DFT results

We ran r2SCAN meta-GGA on single hydrogen atom at an oxygen vacancy site in amorphous In-Ga-Sn oxide, cation ratio In:Ga:Sn = 1:1:1 (mean over sites, Fermi level at the conduction band minimum, against ½O2 and ½H2) (remark: a learned potential made the glass; not checked against measurements; some of its traps are shallow in r2SCAN, and may ionise in a larger cell; at some sites another trap is over 1 eV lower) and found that its energy of formation for charge state -1 is 5.05 eV.
When SiH2CH3 at Si-terminated MoSi2(112) (tetragonal polymorph) precovered by 1.8 C6H6 per nm² (1.65 nm² cell) is calculated with r2SCAN+rVV10//rev-vdW-DF2 (remark: the same calculation in rev-vdW-DF2 missed its lab check on clean surfaces), the reaction energy to form it from the gases CH4, SiH4 and H2 is -0.45 eV.
We ran HISS on interstitial O near the interface of amorphous HfO2 on amorphous In2O3 (2.5 Å into the amorphous HfO2 from interface 1, bonded to 2 Hf + 1 O at charge +2, bonded to 3 Hf at charge -2, Fermi level at the VBM of amorphous In2O3, against O2 molecules) (remark: one site in one model; its depth differs with its charge; not checked against measurements) and found that its formation energy for a defect charge of +2 is -2.35 eV.
When atomic O on Me-amd-precovered (2.5 nm⁻²) Ir(111) (1.61 nm² cell, Me-amd: N,N'-dimethylacetamidinate) is calculated with r2SCAN+rVV10//rev-vdW-DF2 (remark: the same calculation in rev-vdW-DF2 missed its lab check on clean surfaces), the formation energy referenced to gas-phase H2O and H2 is 0.38 eV.
When O_i in amorphous InGaZnO4 (at a site where it rests at charge 0 as a peroxide ion, with O bonded to Ga at 1.85 Å, In at 2.28 Å, In at 2.29 Å, and O bonded to Zn at 1.96 Å, In at 2.22 Å, Fermi level at the conduction band minimum, against ½O2) is calculated with DD-PBE0 (remark: a learned potential made the glass; not checked against measurements, and a related check on crystals missed; one site in one model; a lower form exists), the energy of formation for charge state -2 is -1.61 eV.
We ran RPBE//rev-vdW-DF2 on CH3CHOH adsorbed on PF3-precovered Rh(111) with 3.0 PF3 per nm² (1.01 nm² cell) (remark: the same calculation in rev-vdW-DF2 missed its lab check on clean surfaces) and found that its reaction energy to form it from the gases CH4, H2O and H2 is 2.47 eV and its shift in adsorption energy vs. the clean surface (positive if weaker) is 0.00 eV.
We ran r2SCAN meta-GGA on an O vacancy in the interfacial region of orthorhombic HfO2(100) on amorphous Al2O3 (0.1 Å into the orthorhombic HfO2 from interface 2, at a site bonded to 1 Al + 2 Hf, Fermi level at the VBM of orthorhombic HfO2, against O2 molecules) (remark: one site in one model; includes a wider rearrangement of the stack; not checked against measurements) and found that its formation energy for a defect charge of -2 is 15.92 eV.
When interstitial H near the interface of Al2O3 on 4H-SiC(0001) (2.4 Å into the amorphous Al2O3 from interface 2, the C face, (000-1), of 4H-SiC against Al2O3, bonded to 1 O at charge +1, bonded to 2 Al at charge -1, Fermi level at the VBM of 4H-SiC, against H2 molecules) is calculated with HISS (remark: one site in one model; its depth differs with its charge; not checked against measurements), the formation energy for a defect charge of +1 is -1.83 eV and the formation energy for a defect charge of -1 is 2.48 eV.
When Ga_Si close to the interface of the a-SiO2/a-InGaZnO4 heterostructure, model no. 2 (0.6 Å into the amorphous SiO2 from interface 1, at a site bonded to 4 O, Fermi level at the VBM of amorphous InGaZnO4, against α-Ga and Si) is calculated with HSE06 hybrid DFT (remark: one site in one model; a hybrid's energy for a metal is a doubtful reference; not checked against measurements), the formation energy for a defect charge of 0 is 5.06 eV and the formation energy for a defect charge of -1 is 5.97 eV.
We ran RPBE//rev-vdW-DF2 on CoCl adsorbed on Si-terminated CoSi2(111) precovered with 9.0 Cl per nm² (1.12 nm² cell) (remark: the same calculation in rev-vdW-DF2 missed its lab check on clean surfaces; the surface itself rearranges; the layer rearranges into a higher form than its reference, and a lower one may exist; may include a further rebuilding of the surface) and found that its E_form (ref. Co(s), HCl(g), H2(g)) is 1.54 eV and its shift in adsorption energy vs. the clean surface (positive if weaker) is 2.49 eV.
When CH2NCHCH on Al-terminated Ni2Al3(10-11) is calculated with optB88-vdW//rev-vdW-DF2 (remark: the same calculation in rev-vdW-DF2 missed its lab check), the reaction energy to form it from the gases CH4, NH3 and H2 is 2.27 eV.
When Cl on O's site in amorphous In-Zn oxide (In:Zn = 1:5) (at an O site originally bonded to Zn at 1.94 Å, Zn at 1.94 Å, Zn at 2.03 Å, Zn at 2.14 Å, Fermi level at the conduction band minimum, against ½Cl2 and ½O2) is calculated with HSE06 (relaxed in HSE06) (remark: a learned potential made the glass; not checked against measurements; one site in one model; includes a lasting rearrangement of the glass), the energy of formation for charge state +1 is 0.58 eV.
When NH2NH adsorbed on CO-precovered Mo(321) with 9.0 CO per nm² (1.11 nm² cell) is calculated with optB88-vdW//rev-vdW-DF2 (remark: the same calculation in rev-vdW-DF2 missed its lab check on clean surfaces; the layer rearranges into a higher form than its reference, and a lower one may exist; the layer has a lower arrangement that the search missed; the search may have missed a lower arrangement of the layer), the formation energy referenced to gas-phase NH3 and H2 is -0.29 eV and the shift in adsorption energy vs. the clean surface (positive if weaker) is 0.07 eV.
We ran HSE06 hybrid DFT on Zr-on-Si substitution near the interface between an orthorhombic Hf0.5Zr0.5O2(100) overlayer and amorphous SiO2 (1.1 Å into the amorphous SiO2 from interface 1, at a site bonded to 4 O, Fermi level at the VBM of orthorhombic Hf0.5Zr0.5O2, against hcp Zr and Si) (remark: one site in one model; a hybrid's energy for a metal is a doubtful reference; not checked against measurements) and found that its formation energy for a defect charge of +2 is -3.76 eV, its formation energy for a defect charge of +1 is -1.88 eV, its formation energy for a defect charge of 0 is -1.16 eV and its formation energy for a defect charge of -1 is 4.45 eV.
When SiH3SiHSiH3 on Si-terminated NiSi2(111) with 1.7 preadsorbed PF3 per nm² (1.15 nm² cell) is calculated with r2SCAN+rVV10//rev-vdW-DF2 (remark: the same calculation in rev-vdW-DF2 missed its lab check on clean surfaces; an adsorbed state may be short-lived), the formation energy referenced to gas-phase SiH4 and H2 is -1.01 eV and the shift in adsorption energy vs. the clean surface (positive if weaker) is -0.11 eV.
We ran HSE06 hybrid DFT on V_N near the Si3N4/Si(111) interface (1.2 Å into the amorphous Si3N4 from interface 1, at a site bonded to 3 Si, Fermi level at the VBM of Si, against N2 molecules) (remark: one site in one model; not checked against measurements) and found that its formation energy for a defect charge of 0 is 4.17 eV and its formation energy for a defect charge of -1 is 4.22 eV.
When interstitial H near the interface of SiO2 on relaxed Si0.75Ge0.25(001) (8.6 Å into the Si0.75Ge0.25 from interface 1, bonded to 2 Si at charge +1, bonded to 1 Si at charge -1, Fermi level at the VBM of Si0.75Ge0.25, against H2 molecules) is calculated with HISS (remark: one site in one model; its depth differs with its charge; not checked against measurements), the formation energy for a defect charge of -1 is 2.39 eV.
We ran r2SCAN meta-GGA on a single H substituting for one O in amorphous In–Mg oxide of composition In:Mg = 5:1 (mean over sites, Fermi level at the conduction band minimum, against ½O2 and ½H2) (remark: a learned potential made the glass; not checked against measurements; only 6 of 12 sites gave a value; some of its traps are shallow in r2SCAN, and may ionise in a larger cell) and found that its energy of formation for charge state -1 is 5.11 eV.
When Al(CH2CHCH2)(C2H5) on Al-terminated NiAl(100) is calculated with rev-vdW-DF2 (remark: this method missed its lab check; some starts fell apart, so it may be short-lived), the E_form (ref. Al(s), CH4(g), H2(g)) is 2.25 eV.
When SiH2CH3 adsorbed on Ru/Si-terminated CsCl-type RuSi(110) precovered with 16.5 Ru per nm² (0.97 nm² cell) is calculated with RPBE//rev-vdW-DF2 (remark: the same calculation in rev-vdW-DF2 missed its lab check on clean surfaces; the program warned about an electronic state), the reaction energy to form it from the gases CH4, SiH4 and H2 is -1.29 eV and the shift in adsorption energy vs. the clean surface (positive if weaker) is -0.86 eV.
When a-Ga-Zn-O (Ga:Zn = 1:5) containing an O_i defect (at a site where it rests at charge 0 as a peroxide ion, with O bonded to Zn at 2.02 Å, Zn at 2.03 Å, Zn at 2.10 Å, and O bonded to Zn at 1.96 Å, Zn at 2.16 Å, Fermi level at the conduction band minimum, against ½O2) is calculated with HISS (remark: a learned potential made the glass; not checked against measurements, and a related check on crystals missed; a single hole may be bound too weakly; one site in one model; includes a lasting rearrangement of the glass), the energy of formation for charge state -1 is -0.01 eV.
When a single Ge vacancy in the near-interface region of SiO2 on (001)-oriented Ge (0.8 Å into the Ge from interface 1, at a site bonded to 2 Ge + 2 O, Fermi level at the VBM of Ge, against Ge) is calculated with HSE06 hybrid DFT (remark: one site in one model; the defect moves or rebonds away from this site; not converged with the cell's size; not checked against measurements), the formation energy for a defect charge of -3 is 3.81 eV.
We ran HISS on V_O near the Al2O3/Ge(001) interface (6.0 Å into the amorphous Al2O3 from interface 1, the upper (001) face of Ge against Al2O3, at a site bonded to 3 Al, Fermi level at the VBM of Ge, against O2 molecules) (remark: one site in one model; includes a wider rearrangement of the stack; not checked against measurements) and found that its formation energy for a defect charge of +1 is 5.41 eV and its formation energy for a defect charge of 0 is 7.03 eV.
We ran HISS on F_i in a-In-Ga-Zn-O (In:Ga:Zn = 4:2:3) (at a site where it rests at charge -1 as a fluoride ion, with F bonded to Zn at 2.05 Å, In at 2.19 Å, In at 2.31 Å, Fermi level at the conduction band minimum, against ½F2) (remark: a learned potential made the glass; not checked against measurements; one site in one model; includes a lasting rearrangement of the glass) and found that its energy of formation for charge state -1 is -4.56 eV.